Q: What does r²SCAN give for Hf₃SnO₈ (Immm)?
A: The lowest optical phonon at the zone centre (negative if imaginary) is 64.99 cm⁻¹, the mean electronic relative permittivity is 4.278 and the long-wavelength refractive index (mean over directions) is 2.068.

Task: estimate the PBE+D3 result for wurtzite ZnS (P6₃mc).
Answer: lowest optical phonon at the zone centre (negative if imaginary) 70.21 cm⁻¹

Q: What does MACE-MPA-0 (machine-learned potential) give for Cu₂ZnO₄ (I4₁/amd)?
A: The lowest optical phonon at the zone centre (negative if imaginary) is 82.21 cm⁻¹.

Task: estimate the Stillinger-Weber (force field) result for ordered Cd₀.₅Hg₀.₅S₀.₇₅Se₀.₂₅ (P3m1).
Answer: lowest optical phonon at the zone centre (negative if imaginary) 40.29 cm⁻¹

Q: What does MACE-MPA-0 (machine-learned potential) give for La₂ScAlO₆ (R3̄)?
A: The lowest optical phonon at the zone centre (negative if imaginary) is 40.32 cm⁻¹.

Q: What does r²SCAN give for Ca₂H₃NO₆ (P6̄2m) (remark: doubtful: two programs disagree under PBEsol)?
A: The lowest optical phonon at the zone centre (negative if imaginary) is 77.65 cm⁻¹.

Q: What does GGA-PBEsol give for rocksalt LiCl ((110) biaxial strain, ε = -1%)?
A: The lowest optical phonon at the zone centre (negative if imaginary) is 211.3 cm⁻¹, the mean electronic relative permittivity is 3.102 and the long-wavelength refractive index (mean over directions) is 1.761.
In the lab, unstrained LiCl (Fm-3m) shows a refractive index of 1.662 (at 589 nm, 298 K). In the lab, unstrained LiCl (rocksalt, Fm-3m) shows an electronic permittivity of 2.7 (long-wavelength electronic).

Task: estimate the PET-OMAD-S (machine-learned potential) result for NaTlSb₂S₄ (C2/m).
Answer: lowest optical phonon at the zone centre (negative if imaginary) 43.94 cm⁻¹

Q: What does RPBE give for ZnGeN₂ (R3m) (at 10 gigapascals)?
A: The lowest optical phonon at the zone centre (negative if imaginary) is 106.2 cm⁻¹.

Task: estimate the PET-MAD-S 1.6 (machine-learned potential) result for a sheet of ZnIn₂S₄ (-1.2% equibiaxial in-plane strain).
Answer: lowest optical phonon at the zone centre (negative if imaginary) 15.47 cm⁻¹

Task: estimate the PET-OMat-S (machine-learned potential) result for a sheet of TaS₂ (+0.75% equibiaxial in-plane strain).
Answer: lowest optical phonon at the zone centre (negative if imaginary) 194.2 cm⁻¹

Task: estimate the r²SCAN result for Li2CuO2 (Immm).
Answer: lowest optical phonon at the zone centre (negative if imaginary) 242.2 cm⁻¹

Q: What does GGA-PBEsol give for MgZn₅Se₃Te₃ (P3m1) (shear strain of +2.25% between the [112̄0] and [0001] directions)?
A: The lowest optical phonon at the zone centre (negative if imaginary) is 23.34 cm⁻¹.

Q: What does GFN1-xTB (tight binding) give for ordered Si₀.₅Ge₀.₅ (I4̄m2)?
A: The lowest optical phonon at the zone centre (negative if imaginary) is 73.31 cm⁻¹.

Q: What does SevenNet-0 (machine-learned potential) give for BaSrNb2O6 (P4/mmm)?
A: The lowest optical phonon at the zone centre (negative if imaginary) is 61.32 cm⁻¹.

Q: What does PET-OMat-S (machine-learned potential) give for PtInAl (F4̄3m) ((001) in-plane biaxial strain of +3.6%, no out-of-plane cell relaxation)?
A: The lowest optical phonon at the zone centre (negative if imaginary) is 127.8 cm⁻¹.

Task: estimate the GGA-PBE result for Sr (P6₃/mmc).
Answer: lowest optical phonon at the zone centre (negative if imaginary) 29.81 cm⁻¹

Task: estimate the SevenNet-0 (machine-learned potential) result for Au₃Pd₂Cu₂Al₂ (P3m1).
Answer: lowest optical phonon at the zone centre (negative if imaginary) 18.34 cm⁻¹

Task: estimate the PET-OMat-S (machine-learned potential) result for Au₃Pd₄Sn₂ (P3̄m1).
Answer: lowest optical phonon at the zone centre (negative if imaginary) 41.22 cm⁻¹

Task: estimate the PET-OMat-S (machine-learned potential) result for WZ InAs ((112̄0) biaxial strain, ε = -0.5%).
Answer: lowest optical phonon at the zone centre (negative if imaginary) 39.74 cm⁻¹

Task: estimate the rev-vdW-DF2 result for PtSiCSn (R3m) (at 8 GPa).
Answer: lowest optical phonon at the zone centre (negative if imaginary) 89.22 cm⁻¹

Task: estimate the GGA-PBEsol result for w-BN ((101̄0) biaxial strain, ε = +1.6%).
Answer: lowest optical phonon at the zone centre (negative if imaginary) 464.2 cm⁻¹ and mean electronic relative permittivity 4.681
As measured, unstrained BN (cubic) has an electronic permittivity of 4.5 (polycrystal, 298 K, hot-pressed compact of crystallites, infrared reflectivity oscillator analysis).

Q: What does GGA-PBE give for Ba₂SbI (P4/mmm)?
A: The lowest optical phonon at the zone centre (negative if imaginary) is 36.33 cm⁻¹.

Q: What does SevenNet-l3i5 (machine-learned potential) give for ScCuZr₂O₆ (I4̄2m)?
A: The lowest optical phonon at the zone centre (negative if imaginary) is -238.9 cm⁻¹.

Task: estimate the SevenNet-l3i5+D3(BJ) (machine-learned potential) result for LiAgN₂O₄ (Cm).
Answer: lowest optical phonon at the zone centre (negative if imaginary) 22.59 cm⁻¹

Q: What does GGA-PBE give for HInO₂ (Pmn2₁) ((001) biaxial strain, ε = -3.6%)?
A: The lowest optical phonon at the zone centre (negative if imaginary) is 102.0 cm⁻¹, the mean electronic relative permittivity is 4.200 and the long-wavelength refractive index (mean over directions) is 2.049.

Task: estimate the PBE+D3(BJ) result for Ga4SeS3 (P3m1).
Answer: lowest optical phonon at the zone centre (negative if imaginary) 21.38 cm⁻¹

Task: estimate the GGA-PBE result for purple plague (Al₂Au) (Fm3̄m).
Answer: lowest optical phonon at the zone centre (negative if imaginary) 219.0 cm⁻¹

Task: estimate the GGA-PBEsol result for ordered K₀.₅Na₀.₅GaTe₂ (I422).
Answer: lowest optical phonon at the zone centre (negative if imaginary) 50.31 cm⁻¹

Task: estimate the GGA-PBE result for SnCuPF (P4/mmm).
Answer: lowest optical phonon at the zone centre (negative if imaginary) -42.54 cm⁻¹

Q: What does PET-OMAD-S (machine-learned potential) give for ordered In₀.₈Ga₀.₂Bi (I4̄m2)?
A: The lowest optical phonon at the zone centre (negative if imaginary) is 24.71 cm⁻¹.

Q: What does PET-OMAD-S (machine-learned potential) give for Pb₅Ge₇ (P3)?
A: The lowest optical phonon at the zone centre (negative if imaginary) is 22.87 cm⁻¹.